Simulation summary

Task: estimate the RPBE ΔSCF on r2SCAN+rVV10 geometries result for a surface Ti atom (bonded to 8 Si, and to O and C of the adsorbate; level with the adsorbate-free surface's top heavy atom) beside intact adsorbed Mo(CO)6 on bare (001) surface of C54-TiSi2 (θ = 0.64 nm⁻²) (remark: its lab check passed, but had no case like this; the thin slab distorts; the surface is metastable, as it has a lower form; its calibration, in a metal, may not carry over; at best metastable, as a reacted form is lower).
Answer: Ti 2p3/2 core-level binding energy (CLBE, Fermi-level reference, aligned to one measured peak) 453.91 eV

Task: estimate the HSE06 result for a missing Ge atom close to the Al2O3/Ge(001) heterointerface (interface 1: upper (001) face of Ge next to Al2O3, distance into Ge: 3.3 Å, site coordination: 4 Ge) (remark: one site in one model; includes a wider rearrangement of the stack; the defect moves or rebonds away from this site; its rebonding leaves an atom further out short of a bond; not converged with the cell's size; a charge may be bound only by the small cell; this method missed its lab check; includes rebonding).
Answer: vertical transition level relative to the Ge valence band maximum, q = 0 → -1 0.59 eV, reorganization energy in the final charge state, q = 0 → -1 0.21 eV and configuration-coordinate difference ΔQ between the 0 and -1 charge states 13.9 amu^½ Å

Task: estimate the r2SCAN result for a Ga atom (bonded to 4 O; 2.57 Å from the defect) at interstitial H (charge -1; as a hydroxyl; nearest metals Zn at 2.4 Å, Ga at 2.5 Å, Zn at 2.6 Å, Ga at 2.6 Å and In at 3.1 Å) in amorphous oxide with a metal composition of In:Ga:Zn = 1:4:1 (remark: not checked against measurements; a learned potential made the glass; metals trap two of the electrons, and in HSE06 such forms are almost never as stable as charge +1; includes a lasting rearrangement of the glass; without the cell's charged background, about 0.2 eV higher per unit of positive charge; with the core hole its sign may differ).
Answer: Ga 1s XPS binding energy shift (initial-state approximation) referenced to the mean of all Ga sites in the defect-free film -0.24 eV and initial-state chemical shift of the Ga 1s XPS binding energy from the same atom's defect-free value 0.22 eV

Q: What does r2SCAN ΔSCF give for a Zn atom (with a share of the trapped electrons; neighbours O at 1.93 and 1.97 Å; nearest metal Zn at 2.47 Å; 1.83 Å from the defect) at an O vacancy (charge 0; the missing O was bonded to 5 Zn; nearest metals Zn at 1.7 Å, Zn at 1.8 Å, Zn at 2.0 Å, Zn at 2.1 Å and Zn at 2.5 Å) in amorphous indium zinc oxide with an atomic In:Zn ratio of 1:2 (remark: not checked against measurements; a learned potential made the glass; it may ionize in a larger cell)?
A: The ΔEB(Zn 2p) with respect to the pristine-film Zn average is 0.13 eV.

Task: estimate the r2SCAN+rVV10 result for the reaction In(CH3)2* → InCH3* + CH3* (decomposition of an adsorbed fragment; the group's CH3 moves to a surface Si atom that is three or more bonds from its site, and its In atom bonds to a surface Si atom that is two bonds from its site) at the two atoms of one dimer (Si-In(CH3)2 and Si-CH3) on otherwise clean Si0.5Ge0.5(001)-(2×1) coherently strained to Si (−2.0% strain) (2.36 nm² surface cell) (remark: a state with two lone dangling bonds may have a lower, spin-polarized form; one random arrangement of the alloy).
Answer: C-Si internuclear distance across the new bond in the optimized product structure 1.88 angstrom and In-Si internuclear distance across the new bond in the optimized product structure 2.65 angstrom

Task: estimate the harmonic transition-state theory on optB88-vdW//rev-vdW-DF2 result for the reaction Ru(tmm)(CO)3* → Ru(CO)3* + tmm* on Al-terminated RuAl(100) precovered with 16.1 H per nm² (1.61 nm² cell, tmm: trimethylenemethane) (remark: the same calculation in rev-vdW-DF2 missed its lab check on clean surfaces' barriers; DFT didn't follow the whole path; may be too fast, as any rise to the separated fragments isn't counted).
Answer: log10 of the rate constant of the forward reaction in s⁻¹ at 200 °C 13.0, log10 of the rate constant of the forward reaction in s⁻¹ at 300 °C 13.1, log10 of the rate constant of the forward reaction in s⁻¹ at 400 °C 13.1 and log10 of the reactive sticking coefficient at 300 °C, neglecting site blocking by the layer 0.0

Task: estimate the RPBE-D3//r2SCAN+rVV10 result for GaEt3 adsorbed on fluorinated rutile TiO2(110), with 5.2 terminal F and 5.2 bridging F per nm² (coverage 0.87 per nm², reacted: split into GaC4H10 (on F) and C2H5 (on F), 1 Ga-C bond opened) (remark: not checked against measurements; a self-trapped state could be lower; the gap nearly closes, so it's sensitive to the cell and method; depends on the slab's thickness; the surface is metastable, as it has a lower form).
Answer: E_ads for reactive adsorption from the gas phase (negative if exothermic) -2.00 eV

Task: estimate the r2SCAN with a full core hole result for an O atom (neighbours Ga at 1.86 Å (which has 4 O), Ga at 1.87 Å (4 O), In at 2.17 Å (5 O); 2.55 Å from the defect) at an O vacancy (charge +2; the missing O was bonded to 3 In and 1 Ga; nearest metals In at 2.0 Å, In at 2.2 Å, Ga at 2.4 Å, In at 2.8 Å and Zn at 3.6 Å) in underdense amorphous InGaZnO4 of density 4.75 g/cm³ (broadening of 1 eV, energy axis shifted so the ZnO peak matches experiment) (remark: not checked against measurements; a learned potential made the glass; includes a lasting rearrangement of the glass).
Answer: O K-edge absorption cross section at the 1st of 3 peaks 1.24 Mb, cross section at the 2nd of 3 maxima in the O K-edge NEXAFS 0.97 Mb and O K-edge absorption cross section at the 3rd of 3 peaks 0.44 Mb